Computed values

clean Mo(110) surface, F atom (bonded to 3 Mo of the surface) of the adsorbed product of the step WF5* → WF4* + F* (earlier: WF6 dissociates at its bond to F), coverage = 0.89/nm2
functional: r2SCAN+rVV10
remark: the product may have lower forms
shortest F–Mo bond length to the surface: 2.13 Å
maximum F–Mo bond distance to the substrate: 2.30 Å
height relative to the topmost heavy atom of the surface before adsorption: 1.5 Å

β-silicon nitride in P6$_{3}$/m, Au interstitial, charge -2, spin 1/2, about Cs symmetry, nucleus: Si with 4 N at 1.78 to 1.89 Å and 1 Si at 2.47 Å, with the most spin, mean of 2 alike
functional: hybrid DFT (HSE06)
remark: this charge is never the stable one; the isotropic part lacks core polarization
²⁹Si HFC A$_{xx}$ (principal value of smallest magnitude): -183 MHz
²⁹Si principal hyperfine coupling constant (intermediate in magnitude): -185 MHz
silicon-29 hyperfine interaction along the principal axis of strongest coupling: -255 MHz

OH/H$_{2}$O-terminated GaN(0001) (3:1, one ligand on every top Ga) after HCl adsorption at 5.7 nm⁻², reaction HCl(g) → HCl(surface, split or whole), surface unit cell of 1.05 nm²
functional: RPBE//r2SCAN+rVV10
remark: not checked against measurements; a rebuilt layer, which a real surface needn't reach; the polar slab has an unscreened field; the starting surface has a lower form
ΔE$_{r}$ averaged over coverage from 0 to this value: -0.87 eV
coverage-averaged reaction energy, 3.8 nm⁻² → this coverage: -1.40 eV

Mg-doped wurtzite ZnO with Mg on 66.7% of cation sites, (0001)-oriented film at +1% biaxial strain, single Mg$_{32}$Zn$_{16}$O$_{48}$ special quasirandom structure, lowest unconstrained polarization-switching path found for 48 formula units
functional: HSE06 on r2SCAN+rVV10 geometries
calculated bandgap (at the transition state): 4.06 eV

C diffusion along the Σ9 (114)[1-10] symmetric tilt grain boundary in bcc W
functional: DFT (r2SCAN)
remark: this method missed its lab check
C_i migration barrier, [1-10] direction: 1.70 eV
C_i migration barrier, [22-1] direction: 3.89 eV

amorphous SiO2 with 4.1 Si-CH3 per nm², C atom (in C2H4; bonded to 2 H and C, and to C of the surface) of reacted C2H4 (turned into C3H7 (with CH3 from the slab, on Si)), coverage 0.69 per nm²
functional: r2SCAN on r2SCAN+rVV10 geometries
remark: one small patch, and a learned potential made the glass; other products may be lower
Q$_{Bader}$ of C (ground state): 0.09 e
C Bader charge (core-hole state, incl. hole charge): -1.05 e
core-hole-induced increase in the adsorbate's Bader electron count (overestimates CT): 0.65

molybdenite (molybdenum disulphide) in P6$_{3}$/mmc, Pb atom occupying a Mo lattice site
functional: r2SCAN+rVV10 with HSE06 band edges
remark: spin-orbit coupling matters here, and is left out
(0/−) charge transition level above the VBM: 0.46 eV
(0/−) charge transition level below the CBM: 1.02 eV
(−/2−) charge transition level above the VBM: 0.96 eV
(−/2−) charge transition level below the CBM: 0.52 eV

the reaction SiClI2* → SiI2* + Cl* on Si-terminated TaSi2(10-12)
functional: rev-vdW-DF2
remark: this method missed its lab check
reaction barrier measured from the adsorbed reactant: 0.35 eV